First-principles data

Ti2Ru2CN (Imm2)
functional: mBEEF
density of states within about 0.2 eV of the Fermi level: 0.579 states/eV per atom

orthorhombic NiGe (Pnma), +3% uniaxial strain along [010]
functional: r²SCAN
density of states within about 0.2 eV of the Fermi level: 0.302 states/eV per atom
uniaxial stress, positive in tension: 3.650 GPa

Ba2CoGa (R3m), on the lattice of Ba2PtGa
functional: WC
density of states within about 0.2 eV of the Fermi level: 1.217 states/eV per atom

Cu2GeTe3 (Imm2), (010) biaxial strain, ε = -1%
functional: LDA
density of states within about 0.2 eV of the Fermi level: 0.172 states/eV per atom

Ta2WGe6 (C222)
functional: PBEsol
density of states within about 0.2 eV of the Fermi level: 0.292 states/eV per atom
shear modulus (Hill average): 119.3 GPa
Young's modulus (Hill average): 291.1 GPa
Poisson's ratio (Hill average): 0.220
longitudinal speed of sound in a polycrystal: 5.335 km/s
transverse speed of sound in a polycrystal: 3.198 km/s

Sc2HfPd (P4/mmm)
functional: PBEsol
density of states within about 0.2 eV of the Fermi level: 1.102 states/eV per atom
mean Fermi velocity: 3.124 10⁵ m/s
shear modulus (Hill average): 42.72 GPa
Young's modulus (Hill average): 111.7 GPa
elastic constant C11: 155.6 GPa
elastic constant C12: 67.23 GPa

Sn2Cd3Se2Te3 (R3m)
functional: r²SCAN
density of states within about 0.2 eV of the Fermi level: 0.136 states/eV per atom

YTi2InC (P4/mmm)
functional: WC
density of states within about 0.2 eV of the Fermi level: 0.858 states/eV per atom